First-principles data

CCSD(T)//ωB97X-D3(BJ) gives the dissociative attachment process e + IrCl3(NH2) → Cl + IrCl2(NH2)⁻ in the gas phase (remark: not checked against measurements) a thermodynamic energy threshold E_thr at 0 K of -0.02 eV.
harmonic transition-state theory on RPBE//rev-vdW-DF2 gives the conversion of adsorbed CHCHCHC and adsorbed oxygen into adsorbed CCHCHC and adsorbed OH on Ru(10-11) a log10 of the forward rate constant in s⁻¹ at 200 °C, per site at unit coverages of -1.1, a log10 of the forward rate constant in s⁻¹ at 300 °C, per site at unit coverages of 1.4, a log10 of the forward rate constant in s⁻¹ at 400 °C, per site at unit coverages of 3.2 and a log10 of the site-normalized backward rate constant in s⁻¹ at unit coverages, 300 °C of 3.1.
r2SCAN meta-GGA predicts that SrNiGe (Pnma) (r2SCAN structure, axes b < a < c) has a specific Sharvin conductance, (001) plane of 0.295 ×10¹⁵ S/m², a specific Sharvin conductance, (100) plane of 0.199 ×10¹⁵ S/m², a specific Sharvin conductance, (010) plane of 0.319 ×10¹⁵ S/m², a specific Sharvin conductance, (110) plane of 0.301 ×10¹⁵ S/m², a specific Sharvin conductance, (101) plane of 0.202 ×10¹⁵ S/m² and a specific Sharvin conductance, (011) plane of 0.342 ×10¹⁵ S/m².
GGA-PBEsol gives the band of the Si-H stretch of SiH bonded to three Si (3 modes per cell) at the reacting site after the step BH3(g) → BH2* + H* (at two bonded surface atoms (bare Si and bare Si)) on otherwise H-covered Si(110) (1.3 nm² cell) (remark: the product may have lower forms) an average length of the bonds undergoing the stretching vibration of 1.506 angstrom.
r2SCAN meta-GGA predicts that an O atom (bonded to 1 In, 1 Ga and 2 Zn; 3.88 Å from the defect) at an O vacancy holding two H (charge 0; as two H on metals; the missing O was bonded to 3 In; nearest metals In at 2.0 Å, In at 2.2 Å, In at 2.3 Å, Ga at 3.0 Å and Zn at 3.1 Å) in amorphous oxide with a metal composition of In:Ga:Zn = 4:2:3 (remark: not checked against measurements; a learned potential made the glass; with the core hole its sign may differ) has an O 1s binding energy shift in the initial-state approximation, relative to the O mean in the pristine film of -0.24 eV and a defect-induced initial-state shift in the O 1s binding energy of the same atom of -0.07 eV.
rev-vdW-DF2 predicts that coplanar C_Se–V_Se defect pair in 2D 2H-WSe2 (free-standing monolayer) (remark: not checked against measurements) has a formation energy when neutral (from graphite and solid Se) of 5.61 eV.
ωB97X-D3(BJ) predicts that the reactant complex of the gas-phase reaction Hf(N(CH3)2)4 + cyclo[NHSiH2NHSiH2] → Hf(cyclo[NSiH2NHSiH2])(N(CH3)2)3 + HN(CH3)2 (singlet; second reactant: a molecular model of a silazane ring of two Si; surface modeled: silicon nitride) (remark: a structure keeps a stray imaginary mode) has a molar entropy at 298 K and 1 bar referenced to the isolated reactants of -221.8 J/(mol K).
HSE06 hybrid DFT predicts that substitutional N at the O site in a-InGaZnO with In:Ga:Zn = 10:1:1 (O site originally coordinated by Ga (1.84 Å) and two In (2.04, 2.14 Å), E_F at the CBM, referenced to ½N2 and ½O2) (remark: a learned potential made the glass; not checked against measurements, and a related check on crystals missed; one site in one model) has a ΔE_f (charge +1) of 5.22 eV and a ΔE_f (charge -1) of 4.02 eV.
RPBE//rev-vdW-DF2 predicts that HCN on the Hf/N-terminated (100) surface of HfN (remark: the same calculation in rev-vdW-DF2 missed its lab check; the program warned about an electronic state) has an E_ads (negative if bound) of -1.29 eV and a ΔE_f (vs. CH4(g), NH3(g), H2(g)) of 1.91 eV.
r2SCAN+rVV10 gives the reaction TiCl4 → TiCl3* + Cl* on non-crystalline RuO2 skin on Ru(0001) carrying 3.8 OH groups per nm² (native oxide of ruthenium, modelled) (cell footprint 1.57 nm²) (remark: this method missed its lab check on barriers; a lower path may exist; a structure isn't fully relaxed; its electronic state is in doubt; one patch of a glass that a learned potential made; the reference surface relaxed to a lower form) a barrier height measured from the adsorbed state of 1.05 eV and a transition-state energy referenced to the reactants at infinite separation of -1.16 eV.
r2SCAN meta-GGA gives P21/c Hf0.5Zr0.5O2 with 6.25% of the cations replaced by Ga, charge-balanced by O vacancies at 1.56% site concentration (in-plane cell vectors of the polar phase's (001) plane scaled by -1% biaxial strain, own orientation of lowest energy, one special quasi-random Hf15Zr15Ga2O63 cell) (remark: not checked against measurements) a relative energy with respect to the ferroelectric Pca2_1 film of -38.8 meV per formula unit.
transition-state theory on rev-vdW-DF2//r2SCAN+rVV10 predicts that the reaction MoOCl4 → MoCl4* + O* at a full inhibitor layer of butanethiol (bound by BuSH → C4H9S* + ½ H2; 5.9 per nm²) on Mo(110) (clean surface) (1.54 nm² supercell, gas pressure 10 Pa) (remark: not checked against measurements; each molecule is taken to wait as the bound ion; from a constrained structure, not a true saddle; the adsorbed precursor is ionized, so this holds only at about one per cell; the inhibitors move aside, over an unknown barrier; the top may be a constrained point on the way into the layer; with estimated vibrations) has an Arrhenius activation energy E_a with the adsorbed state as initial state, T = 400 °C of 1.45 eV, a log10(k/s⁻¹) from the adsorbed state at 400 °C of 1.3 and a log10(r_fwd / s⁻¹) per site at 400 °C, reverse reaction neglected of 0.0.
CCSD(T)//ωB97X-D3(BJ) predicts that gaseous RuI(CO)2 (name: dicarbonyliodoruthenium) (remark: not checked against measurements; probably a little low, as the bonds to iodine come out too short) has a vertical electron affinity (VEA) of 2.72 eV and a VDE of the anion of 3.09 eV.
ωB97M-V/SMD//B3LYP-D4 predicts that the aqueous cleavage of the Ge-O bond of GeH3-OH by H2O2 (keeping its O-O bond) (extra explicit waters: 3, etchant: 1 M, mechanism: associative) (remark: this method missed its lab check) has an activation free energy at 25 °C (largest rise from the reactants or any earlier minimum) of 91.0 kJ mol⁻¹, a base-10 logarithm of the per-bond Eyring rate in s⁻¹ at 25 °C and an etchant concentration of 1 mol L⁻¹ of -3.2 and a dilute-limit log k at 25 °C (k = second-order Eyring rate constant per bond in M⁻¹ s⁻¹) of -3.2.
PBE0-D3(BJ)//ωB97X-D3(BJ) predicts that the gas-phase dissociative ionization e⁻ + FSO3H → OSFO2 + H⁺ + 2 e⁻ (parent molecule: fluorosulfonic acid) (remark: not checked against measurements) has a thermodynamic energy threshold E_thr at 0 K of 18.08 eV.
B2GP-PLYP-D3(BJ)//ωB97X-D3(BJ) gives gaseous GaOI (name: iodooxogallium) (remark: not checked against measurements) a vertical IP of 9.98 eV, an adiabatic ionization energy of 9.74 eV and an adiabatic electron affinity (EA_a) of 1.76 eV.